r²SCAN predicts that Ti at the Hf position (Ti_{Hf}) (site 2 of 2) in C2 Ge1 Hf4 Zn1 (P6̄m2, #187) (substitution level 1/16) has an a-axis length of 3.268 angstrom, a c of 13.76 angstrom, a ⟨d⟩ from the doped site to its 3 NNs of 2.168 angstrom and a ΔV/V (per-atom volumes) of -1.095 %.
SevenNet-0 (machine-learned potential) gives a neutral Au vacancy in Ba2AuO2I (R-3m) (24-atom cell, from the pure elements) a defect formation enthalpy ΔH_f of 1.15 eV.
r²SCAN gives Ir3 Si1 (101) (I4/mcm, #140) (8.7 Å slab) an average nearest-neighbor distance of 2.415 angstrom, a slab thickness between the outermost nuclei of 6.862 angstrom and a shortest interatomic distance d_min of 2.382 angstrom.
HSE06+D3 gives Pt1 Se8 Sn1 Ti2 (C2/m, #12) a calculated minimum direct energy gap of 0.949 eV.